Calculated properties

r2SCAN-D4//ωB97X-D3(BJ) gives gaseous VO(OEt)3 (name: triethoxooxovanadium) (remark: not checked against measurements) a vertical ionisation energy (VIE) of 9.02 eV, an adiabatic ionization potential of 8.93 eV, an EA_v of 0.09 eV, an AEA of 1.01 eV and an anion vertical detachment energy of 1.86 eV.
r2SCAN ΔSCF on r2SCAN+rVV10 geometries predicts that a surface W atom (bonded to O and 10 W, and to Cl and Mo of the adsorbate; 1.0 Å below the adsorbate-free surface's top heavy atom) beside reacted MoO2Cl2 (split into ClMoO2 (on W) and Cl (on W)) on W(110) slab with a p(2×1) array of O adatoms in threefold-coordinated hollows (½ monolayer) (coverage 0.88 per nm²) (remark: its lab check passed, but had no case like this; other products may be lower) has a W 4f7/2 core-level binding energy (CLBE, Fermi-level reference, aligned to one measured peak) of 31.63 eV, a ΔEB(W 4f7/2) relative to the substrate line of 0.24 eV, an initial-state contribution to the substrate-referenced tungsten 4f7/2 binding-energy shift of 0.35 eV and a final-state (screening) contribution to the W 4f7/2 binding energy shift from the substrate line of -0.11 eV.
HSE06 on r2SCAN geometries gives an In atom (neighbours O at 2.09, 2.11, 2.12, 2.25 and 2.28 Å; nearest metal Zn at 3.06 Å; 4.1 Å from the defect) at an O vacancy holding one H (charge 0; as H on metal; the missing O was bonded to 1 In, 1 Ga and 2 Zn; nearest metals Ga at 2.0 Å, Zn at 2.2 Å, In at 2.3 Å, Zn at 2.4 Å and In at 3.5 Å) in InGaZnO4 in the amorphous state (remark: a learned potential made the glass; it may ionize in a larger cell; this form is never the stable one in HSE06) a s-projected atomic spin population (PAW sphere) of 0.007 electrons, a p spin population ρp inside the atom's PAW sphere of 0.003 electrons and a l = 2 spin population in the atom's PAW augmentation sphere of 0.001 electrons.
HSE06+D3(BJ) gives a near-interfacial H_i defect in the a-Al2O3/single-layer MoS2 heterostructure (2.4 Å into the amorphous Al2O3 from interface 1, bonded to 1 O at charge +1, bonded to 1 H at charge -1) (remark: one site in one model; shallow levels aren't counted; its depth differs with its charge) a stable charge state q for all Fermi levels in the gap of the MoS2 monolayer of 1 e.
DFT (PBEsol) predicts that polar orthorhombic (Pca21) Hf0.5Zr0.5O2 with Ba on 3.12% of the cation sites and compensating vacancies on 1.56% of the O sites (clamped to the polar phase's (001) plane at +3% biaxial strain, in its own lowest orientation, one quasi-random Zr16Hf15BaO63 cell) (remark: not checked against measurements) has an energy relative to the polar orthorhombic Pca2_1 film of -24.7 meV per formula unit.
DFT (r2SCAN) gives interstitial Ag at the Lomer edge dislocation in Si in Fd-3m (Burgers vector 1/2⟨110⟩, line along ⟨110⟩, glide plane (001), core structure: 5/7 ring, one defect per 15.4 Å of line) (remark: this method missed its lab check; the crystal between the cell's cores is strongly sheared) a binding energy to the dislocation (positive = attractive) at a Fermi level 0.21 eV above the VBM of 1.28 eV and a binding energy to the dislocation (positive = attractive) at a Fermi level 0.54 eV above the VBM of 1.35 eV.
PBEsol + Kubo-Greenwood gives F atoms dispersed at random in the lattice interstices of cubic scandium trialuminide (Al3Sc) in Pm-3m (2.9 per 100 lattice sites, atoms at rest, averaged over directions) (remark: not checked against measurements; the interstitials may not be on their most stable site) a ρ_res of 35.9 micro-ohm cm and a specific residual resistivity of the defects ρ0/c of 12 μΩ cm per % of sites.
DFT-LDA gives polar orthorhombic (Pca21) Hf0.5Zr0.5O2 with La on 6.25% of the cation sites and Ta on 6.25% of the cation sites ((001) film at -2% biaxial strain, one quasi-random Hf14Zr14La2Ta2O64 cell, uniform polarization reversal with oxygen crossing the cation planes, through Pbcm) (remark: not checked against measurements) an energy barrier to polarisation reversal, ΔEb of 123.1 meV per formula unit, an energy of the switched state referenced to the as-built state, dopants staying on the same sites of -0.4 meV per formula unit and a spontaneous polarization Ps (half the switched charge along c) of 68.8 μC/cm².
r2SCAN on PBEsol geometries predicts that Ta randomly substituted for Zr in cubic zirconium(III) nitride (ZrN) in Fm-3m (2.9 per 100 lattice sites, or 6% of the Zr sites) has a N(EF) of 0.29 states/(eV atom).
rev-vdW-DF2 gives the band of the antisymmetric deformation of CH3 bonded to Si (6 modes per cell) at the reacting site before the step SiMe3* → SiMe2* + Me* (earlier: SiMe3(NMe2) dissociates at its bond to NMe2) on clean Ir(111) (1.0 nm² cell) (remark: not checked against measurements) an IR intensity per cell from the dynamic dipole normal to the surface of 1.4 km/mol.
hybrid DFT (HSE06) predicts that the Mg–Na complex (Mg_Si–Na_i) in alpha-quartz silicon(IV) oxide (charge 0, spin 1/2, about C1 symmetry, nucleus: O with 1 Si at 1.61 Å, 1 Mg at 1.92 Å and 1 Na at 2.43 Å, 2.34 Å from the atom with the most spin) has a ¹⁷O A-tensor eigenvalue of smallest magnitude of 17.6 MHz, a principal component of A(¹⁷O) with the second-largest magnitude of 18.8 MHz, a ¹⁷O principal hyperfine coupling constant (largest in magnitude) of -190 MHz and a core spin-polarisation contribution to A_iso(¹⁷O) of 57.9 MHz.
ωB97M-V/SMD//B3LYP-D4 gives the second transition state in the aqueous cleavage of the Si-N bond of Si(NH2)F2-N(SiH3)2 (a cluster model of silicon nitride) by water (helped by NH3) (3 further explicit waters, etchant at 1 mol/L, associative path; at this point: 2 H transfers) a bond order (Wiberg) of the Si–N linkage to the departing fragment of 0.68, an intrinsic atomic orbital partial charge on the central silicon atom of 1.86 e and a charge of the departing N atom in the intrinsic atomic orbital basis of -1.33 e.
r2SCAN-D4//ωB97X-D3(BJ) gives the gas-phase ion-pair formation e⁻ + SnMe2(NMe2) → SnMe2⁻ + NMe2⁺ (rearranged) + e⁻ (remark: not checked against measurements) a thermochemical onset at 0 K of 6.69 eV.
LAK on r2SCAN geometries gives InAlP2:Mg (P-4m2, [Mg] = 6.8×10²⁰ cm⁻³, 6.25% of In sites) (ordered alloy, periodic array of neutral dopants, at the undoped r2SCAN lattice, no spin-orbit coupling) (remark: not checked against measurements) a distance of EF below the VB edge (undoped host, equal number of holes, jellium countercharge) of 0.199 eV.
DFT (r2SCAN) predicts that an O atom (bonded to 2 In and 1 Ga; 3.94 Å from the defect) at interstitial H (charge -1; as a hydroxyl; nearest metals Ga at 2.3 Å, Ga at 2.5 Å, In at 2.6 Å, In at 3.1 Å and In at 3.2 Å) in amorphous phase of In-Ga-Zn-O with 3:2:1 cation stoichiometry (remark: such values missed their lab check; a learned potential made the glass; metals trap two of the electrons, and in HSE06 such forms are almost never as stable as charge +1; includes a lasting rearrangement of the glass) has a NQCC C_Q for ¹⁷O of 5.71 MHz and an asymmetry parameter of the nuclear quadrupole interaction of 0.15.
RPBE on r2SCAN geometries gives vacancy-mediated Mg diffusion in tetragonal niobium trialuminide (NbAl3) in I4/mmm (on Al's site, paired with a vacancy of Al, rich limits set by the pure elements or spontaneous vacancies, ignoring other compounds) (remark: the same calculation in r2SCAN missed its lab check; diffusion in real samples may be far faster) a Nb-rich activation energy for diffusion via equilibrium vacancies of 2.52 eV and an Al-rich activation energy for diffusion via equilibrium vacancies of 3.08 eV.